Computed values

| Crystal | Space group | System | Theory | Remark | Result |
|---|---|---|---|---|---|
| CuAl2 | I4/mcm | randomly placed Cu atoms on Al sites, 11.9 per 100 lattice sites, or 18% of the Al sites, atoms at rest, averaged over directions | r2SCAN + Kubo-Greenwood on PBEsol geometries | not checked against measurements; over 15% unsure, as the sampled cells differ; the lattice partly rebuilt itself on relaxing; a cell changed shape, which a film might not allow | residual electrical resistivity 24.5 μΩ·cm; concentration-normalised residual resistivity of the defects 2.1 μΩ cm per % of sites |
| amorphous HfO$_{2}$ surface bearing 6.7 OH groups per nm² | - | bis(ethylcyclopentadienyl)ruthenium adsorbed, 1.19 nm² cell, gas at 10 Pa | transition-state theory on HSE06-D3(BJ)//r2SCAN+rVV10 | not checked against measurements; crowded by its periodic images; one patch of a glass that a learned potential made | common logarithm of the fraction of sites occupied by the intact molecule at equilibrium at 250 °C, disregarding reactions 0.0 |
| amorphous In-Ga oxide (In:Ga = 1:5) | - | Ga atom (bonded to 5 O; 3.91 Å from the defect) at interstitial H (charge -1; as a hydroxyl; nearest metals Ga at 2.4 Å, Ga at 2.4 Å, In at 2.5 Å, In at 2.6 Å and Ga at 3.0 Å) | r2SCAN | not checked against measurements; a learned potential made the glass; metals trap two of the electrons, and in HSE06 such forms are almost never as stable as charge +1; without the cell's charged background, about 0.2 eV higher per unit of positive charge; with the core hole its sign may differ | initial-state Ga 1s core-level shift (CLS) from the mean Ga binding energy in the defect-free film -0.09 eV; initial-state Ga 1s core-level binding energy shift relative to the same atom in the defect-free structure -0.14 eV |
| the reaction SiHCl* → SiCl* + H* on Si-terminated TiSi(210) (axes b < c < a) | - | - | rev-vdW-DF2 | this method missed its lab check | activation energy from the adsorbed reactant 0.68 eV |
| H-covered Si(001)-2×1 with unrebonded SB steps | - | reaction PH3(g) + H* → PH2* + H2(g) (exchange with a surface group; the two bonds swap partners) at a surface Si atom at a step's edge, 4.73 nm² cell | transition-state theory on rev-vdW-DF2//r2SCAN+rVV10 | not checked against measurements | log₁₀ of the rate of crossing the barrier from the gas, per free site, in s⁻¹, at p = 1 Torr and T = 400 °C -12.0; log₁₀ of the rate of crossing the barrier from the gas, per free site, in s⁻¹, at p = 1 Torr and T = 600 °C -8.6; log₁₀ of the rate of crossing the barrier from the gas, per free site, in s⁻¹, at p = 1 Torr and T = 800 °C -6.4; log₁₀ of the rate of crossing the barrier from the gas, per free site, in s⁻¹, at p = 1 Torr and T = 1000 °C -4.9; log₁₀ of the first-order rate constant for reaction from the adsorbed state, in s⁻¹, at 400 °C -4.5 |
| Mo(CO)6-treated amorphous Ta2O5 (4.7 OH/nm², Mo(CO)5 adsorbed, CO released) | - | reaction Mo(CO)5* + H2 → Mo(CO)5(H2) (which leaves the surface), 1.27 nm² supercell | rev-vdW-DF2//r2SCAN+rVV10 | not checked against measurements; one patch of a glass that a learned potential made; the slab has a lower form | activation energy from the adsorbed state 0.71 eV; E$_{TS}$ relative to the separated reactants 0.61 eV; energy of the adsorbed products relative to the separated reactants 0.24 eV; reaction energy between isolated reactants and isolated products 0.81 eV; reaction energy for desorption of the gaseous product 0.57 eV |
| Sb_Si in RhSi(011) (MnP type, Si termination, depth 4.2 Å) | - | axes b < a < c | r2SCAN+rVV10 on rescaled rev-vdW-DF2 geometries | the same calculation in rev-vdW-DF2 missed its lab check on pure metals | ΔE$_{sub}$ (Sb from SbH$_{3}$(g) − 3/2 H$_{2}$(g), Si to Si(s)) 0.04 eV |
| an O vacancy in amorphous In-Ga oxide (In:Ga = 2:1) | - | 180-atom sample no. 1 | DD-PBE0 | a learned potential made the glass; not checked against measurements | percolation threshold energy for long-range hopping above the most stable site, charge state +2 1.25 eV |